Simulation summary

Crystal, Space group, Case, Method, Remark, Result
*MoO2I2 → *MoOI2 + *O on Mo3Si(110) (Si-terminated), -, -, RPBE//rev-vdW-DF2, this method puts whole depositions too far uphill, reaction energy (each species adsorbed separately) -0.04 eV
"Si(100)-2×1:H, with a single H on every dimer atom", -, "reaction BuPO3H2 → O2P(OH)Bu* + H* (by O-H scission, opening one of the surface's Si-Si bonds; BuPO3H2 = butylphosphonic acid), 1.18 nm² cell", r2SCAN+rVV10, this method missed its lab check on barriers; a lower path may exist, activation barrier (from the adsorbed state) 1.05 eV; transition-state energy (relative to the separated reactants) 0.39 eV
"OH/H2O-terminated AlN(0001) (3:1, one adsorbate on each top Al atom)", -, surface O atom (bonded to H and Al; accepting an H bond from O; level with the surface's top heavy atom; one of 9 alike), PBEsol ΔSCF on r2SCAN+rVV10 geometries, "its lab check passed, but had no case like this; the slab has an unscreened polarization field; the surface is metastable, as it has a lower form", "core-level O 1s binding energy (from the vacuum level, calibrated to one measured line) 536.28 eV"
"reaction of HF2⁻ with the cyclic SiF2O(SiH2O)2 cluster in water (strained SiO2 model, breaking the Si–O bond of SiF2-O)", -, "3 further explicit waters, etchant at 1 mol/L, associative path", ωB97M-V/C-PCM//B3LYP-D4, this method missed its lab check, "Gibbs energy of the reactant complex relative to the separated reactants (25 °C) 23.4 kJ/mol; Gibbs energy of the first transition state relative to the separated reactants (Si-F forms, 25 °C) 29.1 kJ/mol; Gibbs energy of the first intermediate relative to the separated reactants (adduct, 25 °C) 11.2 kJ/mol; Gibbs energy of the second transition state relative to the separated reactants (Si-O forms and H transfer, 25 °C) 21.2 kJ/mol; Gibbs energy of the second intermediate relative to the separated reactants (adduct, 25 °C) 5.3 kJ/mol; Gibbs energy of the third transition state relative to the separated reactants (2 H transfers, 25 °C) 18.8 kJ/mol"
O_i in a-In-Ga-O (In:Ga = 3:1), -, "at a site where it rests at charge 0 as a peroxide ion, with O bonded to In at 2.20 Å, In at 2.24 Å, and O bonded to Ga at 1.89 Å, In at 2.14 Å", HISS, "a learned potential made the glass; not checked against measurements, and a related check on crystals missed; one site in one model", transition level below conduction band (0/-2) 1.00 eV; transition level above valence band (0/-2) 2.22 eV
Sn-doped Pbcn HfO2 (6.25 cat.% Sn), -, "stress-free, one quasi-random Hf30Sn2O64 cell", DFT (r2SCAN), not checked against measurements, calculated band gap (counting any defect levels) 4.92 eV
amorphous InGaZnO4 of low density (5.53 g/cm³), -, "Zn atom (neighbours O at 1.90, 1.99, 2.01 and 2.06 Å; nearest metal Ga at 2.73 Å; 2.07 Å from the defect) at an O vacancy (charge +2; the missing O was bonded to 1 In and 3 Zn; nearest metals Zn at 2.1 Å, In at 2.2 Å, Zn at 2.7 Å, Zn at 2.8 Å and Ga at 3.3 Å)", HSE06 on r2SCAN geometries, such values missed their lab check; a learned potential made the glass, quadrupole coupling C_Q of ⁶⁷Zn -24.7 MHz; field-gradient asymmetry η 0.48
Ge, Fd-3m, "interstitial Li at the coherent twin boundary on (111), charge +1, relative to its lowest site in the bulk", PBEsol on rescaled r2SCAN geometries (VASP), not checked against measurements; the reference site may not be converged, "site energy (0.0 Å from the fault's middle, beside 6 Ge) -0.103 eV"
amorphous In-Ga-Zn oxide (In:Ga:Zn = 2:1:1), -, "Zn atom (bonded to 4 O; 3.40 Å from the defect) at interstitial H (charge -1; as a hydroxyl; nearest metals In at 2.6 Å, In at 2.6 Å, Ga at 2.6 Å, In at 3.0 Å and In at 3.1 Å)", LAK on r2SCAN geometries, "such values missed their lab check; a learned potential made the glass; it may ionize in a larger cell; metals trap two of the electrons, and in HSE06 such forms are almost never as stable as charge +1; includes a lasting rearrangement of the glass", quadrupole coupling C_Q of ⁶⁷Zn 18.6 MHz
a-In–Ga–Zn–O with cation ratio In:Ga:Zn = 2:1:2, -, "13 O atoms (those within 4 Å of the defect) at interstitial H (charge -1; as H on metal; nearest metals Zn at 1.8 Å, In at 1.8 Å, Zn at 3.0 Å, Ga at 3.0 Å and In at 3.0 Å)", DFT (r2SCAN), "not checked against measurements; a learned potential made the glass; usually not the lowest form at this charge; includes a lasting rearrangement of the glass; without the cell's charged background, about 0.2 eV higher per unit of positive charge", mean initial-state O 1s binding-energy shift (relative to the same atoms without the defect) 0.00 eV
reaction Al(N(CH3)2)3* + TiCpCl3* → Al(N(CH3)2)3Cl* + TiCpCl2* on Al-terminated Al3Ti(110), -, -, r2SCAN+rVV10//rev-vdW-DF2, the same calculation in rev-vdW-DF2 missed its lab check; may include the slab's own magnetism, activation barrier from the separately adsorbed reactants 1.10 eV
gas-phase ion-pair formation e⁻ + AsH2(vinyl) → AsH(vinyl)⁺ + H⁻ + e⁻, -, -, B2GP-PLYP-D3(BJ)//ωB97X-D3(BJ), not checked against measurements, thermochemical threshold energy at 0 K 10.42 eV
gaseous YCl2, -, name: yttrium dichloride, ωB97X-D3(BJ), -, zero-point energy 0.050 eV
α-cristobalite SiO2(101) with 4.9 single silanols per nm², -, "surface O atom (bonded to Si, and to Hf of the adsorbate; 0.3 Å below the adsorbate-free surface's top heavy atom) beside the adsorbed product of the step O-Hf(C5H5)(NMe2)2* + H → O-Hf(C5H5)(NMe2)* + HNMe2 (earlier: HfCp(NMe2)3 binds at O-H and loses NMe2 as HNMe2), coverage 0.61 per nm²", HSE06 ΔSCF on r2SCAN+rVV10 geometries, "its lab check passed, but had no case like this; the product may have lower forms", "core-level O 1s binding energy (from the vacuum level of the adsorbate-free surface, calibrated to one measured line) 536.41 eV; core-level O 1s binding-energy shift (relative to the substrate's own line) -1.55 eV"
gas-phase reaction TiCl3(NMe2) → TiCl2(NMe2) + Cl, -, -, ωB97M-V//PBE0-D3(BJ), -, bond dissociation enthalpy at 298 K 383.4 kJ/mol; Gibbs energy of reaction at 298 K and 1 bar 343 kJ/mol; Gibbs energy of reaction at 500 K and 1 bar 316 kJ/mol; Gibbs energy of reaction at 700 K and 1 bar 288 kJ/mol
gaseous OsCl4⁺, -, cation of: osmium tetrachloride, ωB97M-V//ωB97X-D3(BJ), -, ground-state spin multiplicity 2
dissociative electron capture by gaseous FeH(CO)4 to give Fe(CO)4⁻ and atomic hydrogen, -, -, r2SCAN-D4//ωB97X-D3(BJ), not checked against measurements, thermochemical threshold energy at 0 K 0.01 eV
a-In–Ga–Zn–O with cation ratio In:Ga:Zn = 5:1:3, -, "In atom (neighbours O at 2.05, 2.13, 2.13, 2.14 and 2.33 Å; nearest metal Zn at 2.89 Å; 2.25 Å from the defect) at an O vacancy (charge +1; the missing O was bonded to 3 In and 1 Zn; nearest metals Zn at 1.9 Å, In at 2.1 Å, In at 2.2 Å, In at 2.8 Å and Zn at 3.0 Å)", DFT (r2SCAN), a learned potential made the glass; it may ionize in a larger cell; this form is never the stable one in HSE06, net s spin on the atom (in its PAW sphere) 0.005 electrons; net p spin on the atom (in its PAW sphere) 0.002 electrons; net d spin on the atom (in its PAW sphere) 0.002 electrons
Ir(111) with 1.0 Br per nm² on its terrace, -, "etch step *IrBr2 + *Br → IrBr3(g) (the Ir is an adatom, and takes Br from the terrace), 1.02 nm² cell", r2SCAN+rVV10, not checked against measurements; the product is barely a minimum, "reaction energy (to the adsorbed products, before desorption) 0.33 eV"
a-HfO2 (6.7 OH/nm²), -, "reaction Hf(NEtMe)4 → HfC12H32N4(H)* (in which the surface's O-H bond parts, with what it took from the surface in brackets; Hf(NEtMe)4 = tetrakis(ethylmethylamido)hafnium) at a full inhibitor layer of acetylacetone (enol) (bound by Hacac + OH* → C5H7O2* + H2O; 3.3 per nm²), 1.19 nm² cell", r2SCAN+rVV10, not checked against measurements; crowded by its periodic images; one patch of a glass that a learned potential made, activation barrier (from the adsorbed state) 1.36 eV
gaseous MoCl5(NHMe), -, name: pentachloro(methylamido)molybdenum, binary-encounter-Bethe (BEB) theory on Hartree-Fock orbitals with an ωB97M-V threshold, not checked against measurements; Hartree-Fock's electronic state may differ from DFT's, total electron-impact ionization cross section at 12 eV 0.297 Å²; total electron-impact ionization cross section at 15 eV 2.59 Å²; total electron-impact ionization cross section at 20 eV 8.09 Å²; total electron-impact ionization cross section at 30 eV 15.8 Å²; total electron-impact ionization cross section at 50 eV 22.3 Å²; total electron-impact ionization cross section at 70 eV 23.7 Å²
vapor-phase conversion of RhH(CO)3 into RhH2(OH)(CO)3 via H2O oxidative addition, -, -, ωB97X-D3(BJ), "a species has a lower, rearranged form", "O-H distance (broken bond, in the product) 2.53 Å; O-H Mayer bond order (broken bond, in the product) 0.00; Rh-O distance (new bond in the product) 2.02 Å; Rh-O Mayer bond order (new bond in the product) 0.81; Rh-H distance (new bond in the product) 1.56 Å; Rh-H Mayer bond order (new bond in the product) 0.87"
InP, -, "point defect Ti(In), charge +1", DFT-PBEsol, -, distance from Ti to P (the 4 nearest P) 2.40 Å; stretching force constant between Ti and P (the 4 nearest P) 6.7 eV/Å²
dissociation of adsorbed OSiO into adsorbed SiO and an adsorbed O atom on Si-terminated MnP-type RhSi(011) (axes b < a < c), -, -, harmonic transition-state theory on RPBE//rev-vdW-DF2, -, "log10 of the forward rate constant in s⁻¹ (200 °C) 0.6; log10 of the forward rate constant in s⁻¹ (300 °C) 2.8; log10 of the forward rate constant in s⁻¹ (400 °C) 4.4; log10 of the backward rate constant in s⁻¹ (300 °C, per site at unit coverages) 13.0"
"the aqueous cleavage of the Si-O bond of Si(OH)-O at a corner of the prism Si6O9, on the edge between its two triangles, whose other corners bear H (a cluster model of SiO2) by HF", -, "3 further explicit waters, etchant at 1 mol/L, associative path", LC-ωPBE-D3(BJ)/SMD//B3LYP-D4, this method missed its lab check, Gibbs energy of the product complex relative to the separated reactants (25 °C) 15.9 kJ/mol
"dissociative electron ionisation of an isolated BO(OH) molecule giving neutral B(OH), O⁺ and 2 outgoing electrons", -, -, PBE0-D3(BJ)//ωB97X-D3(BJ), not checked against measurements, thermochemical threshold energy at 0 K 21.54 eV
the reaction AlClI* → AlI* + Cl* on Al/Ni-terminated NiAl(110), -, -, RPBE//rev-vdW-DF2, this method puts whole depositions too far uphill, reaction energy (each species adsorbed separately) 0.50 eV
HfCl4 on unpassivated InAs(110), -, "coverage 0.64 per nm², intact", r2SCAN+rVV10, -, deformation energy of the surface 0.40 eV; deformation energy of the adsorbate 1.79 eV; interaction energy of the deformed adsorbate and surface -3.44 eV; nonlocal dispersion term of the adsorption energy -0.44 eV; zero-point energy change on adsorption 0.01 eV; highest harmonic wavenumber of the adsorbate 375 cm-1
CH3C(CH3)NCCHN* → CH3C(CH2)NCCHN* + H* on Co/Si-terminated CoSi(100), -, -, harmonic transition-state theory on optB88-vdW//rev-vdW-DF2, the same calculation in rev-vdW-DF2 missed its lab check on barriers, "log10 of the forward rate constant in s⁻¹ (200 °C) 6.8; log10 of the forward rate constant in s⁻¹ (300 °C) 7.8; log10 of the forward rate constant in s⁻¹ (400 °C) 8.5; log10 of the backward rate constant in s⁻¹ (300 °C, per site at unit coverages) 8.4"
the Al adatom on Al/Ru-terminated CsCl-type RuAl(211), -, ideal cut, RPBE, the same calculation in r2SCAN missed its lab check on pure metals' adatoms; no saddle was resolved above the path's highest minimum; the saddle point is unconfirmed; this ideal face wouldn't be stable in equilibrium; uses lower magnetic states in which it wasn't relaxed, migration barrier (along [01-1]) 1.66 eV; migration barrier (across [01-1]) 1.46 eV
gaseous SnF2Cl2, -, name: dichlorodifluorotin, CCSD(T)//ωB97X-D3(BJ), not checked against measurements, vertical ionization energy 12.79 eV; adiabatic ionization energy 12.06 eV; vertical electron affinity 1.25 eV; adiabatic electron affinity 2.44 eV; anion vertical detachment energy 3.80 eV
gaseous tetramethyltin (SnMe4), -, "C atom (bonded to 3 H and Sn; one of 4 alike), isolated molecule", RPBE ΔSCF on r2SCAN+rVV10 geometries, -, "core-level C 1s binding energy (from the vacuum level, calibrated to one measured line) 289.55 eV; core-level C 1s binding-energy shift (relative to C bonded to 4 H in gaseous CH4) -1.29 eV"